[r2SCAN] PtMgAs (F-43m): density = 8.78 g/cm³, energy above competing phases = 95 meV/atom, cohesive energy = 4.09 eV/atom, states at Fermi level = 0.42 per eV per atom
[r2SCAN] KAlO2 (I-42d): density = 2.84 g/cm³, energy above competing phases = -146 meV/atom, cohesive energy = 5.34 eV/atom
[r2SCAN] AlLiTe2 (Pna21): density = 3.95 g/cm³, energy above competing phases = -54 meV/atom, cohesive energy = 3.28 eV/atom
[r2SCAN] BaPt2Ge2 (I4/mmm): density = 9.91 g/cm³, cohesive energy = 5.00 eV/atom, states at Fermi level = 0.487 per eV per atom
[r2SCAN] PtGeO4 (P2/m): density = 9.08 g/cm³, energy above competing phases = 41 meV/atom, cohesive energy = 4.67 eV/atom
[r2SCAN] Na3PO4 (P-43n), ISPIN = 1: density = 2.66 g/cm³, cohesive energy = 4.57 eV/atom; vs observed: Na3PO4 (P-421c): cohesive energy 3550.7 kJ/mol (enthalpy of atomisation at 298 K)
[r²SCAN+rVV10] SnI2 (Pnma): density = 5.18 g/cm³, energy above competing phases = 17 meV/atom, cohesive energy = 2.63 eV/atom; vs observed: SnI2 (C2/m): cohesive energy 168 kcal/mol (298 K); SnI2 (monoclinic, C2/m): density 5.28 g/cm³
[r2SCAN] RbB2F7 (Cm): density = 2.49 g/cm³, energy above competing phases = 16 meV/atom, cohesive energy = 5.06 eV/atom